r2SCAN+rVV10 gives the cubic silicon(111)/orthorhombic Ag₃PSe₄(010) interface an ideal work of separation (W_sep) of 1.42 J/m² and an interface dipole (ID) of -0.29 eV. r2SCAN+rVV10 predicts that Pd₂AuF₆ (palladium gold fluoride) (C2/m) has a zz component of the Au electric-field-gradient tensor in its principal axis system of 3.56 ×10²¹ V/m², an Au-site field-gradient asymmetry parameter of 0.87, a magnitude of CQ(Au) of 47.1 MHz and a max. NQR freq. (Au) of 26.3 MHz. r²SCAN gives MgFeCrO₄ (magnesium iron chromium oxide) (P4₁22) a magnetic ordering (Curie) temperature of 105 K, a magnetic transition temperature from mean-field theory (MFT) of 190 K, a Curie–Weiss θ of -170 K, an energy span of the magnon dispersion of 38 meV, a magnon stiffness of 99 meV Å² and an exchange stiffness of 1.1 pJ/m. In the lab, MgFeCrO4 (spinel, Fd-3m) shows a Curie temperature of 323 K (approximate; very weakly magnetic at room temperature). vdW-DF3-opt2 predicts that Cs (Im-3m) (remark: from a calculation that gave no moduli) has an elastic stiffness constant C11 of 2.5 GPa, an elastic stiffness constant C12 of 2.1 GPa, an elastic stiffness constant C13 of 2.1 GPa, an elastic stiffness constant C33 of 2.5 GPa, an elastic stiffness constant C44 of 1.6 GPa and an elastic stiffness constant C66 of 1.6 GPa. Experimentally, Cs (Im-3m) has a C11 of 2.47 GPa (bcc, single crystal, 78 K), a C12 of 2.06 GPa (cubic, single crystal, 78 K) and a C44 of 1.48 GPa (bcc, single crystal, 78 K).